We ran PBEsol on Bi solute atom at the [001] symmetric tilt Σ5 (310) grain boundary in face-centred cubic Cu (area per solute atom of 0.81 nm²) (remark: only its sign in r2SCAN was checked against measurements) and found that its effect of solute on work of separation, per solute atom, Rice-Wang (positive = cohesion-enhancing, negative = embrittling), without solute rearrangement to other surface sites is -1.10 eV.